Calculated properties

Within r²SCAN+SOC, monoclinic O3W in #14 (+3% shear strain between [010] and [001]) is found to have a harmonic average of the effective mass of holes over crystal directions of 1.731 m₀.

Within PBEsol, PdSi3Ta3 in #12 is found to have a theoretical band gap E_g of 0.00 eV.

Within HSE06, AuCo9Sn2 in #164 is found to have a DOS within ~0.4 eV of E_F of 0.284 states/eV per atom, a spin polarization around the Fermi energy of -16.35 % and a largest atomic spin magnetic moment of 2.127 Bohr magnetons.

Se6TaTi2 in #12 was studied in r²SCAN+D3(BJ), where its average volume per atom equals 22.5 Å³/atom.

SbSnTi4 in #187 was studied in PBEsol, where its average volume per atom equals 17.6 Å³/atom.

Within optB86b-vdW, ReS4Sn in #12 (at 2 GPa) is found to have a theoretical band gap E_g of 0.00 eV.

Hf2ZrGe2 in P4/mbm was studied in r2SCAN, where its density equals 10.38 g cm⁻³, its average nearest-neighbour interatomic distance equals 2.709 Å, its lattice constant a equals 7.165 Å, its unit-cell edge length c equals 3.700 Å and its average nearest-neighbor distance at the 4-coordinate Zr site equals 2.812 Å.

Within SCAN, CdSe2Te4Zn5 in #156 (on the lattice of MgZn5Se2Te4) is found to have an electron effective mass of 0.11 m₀.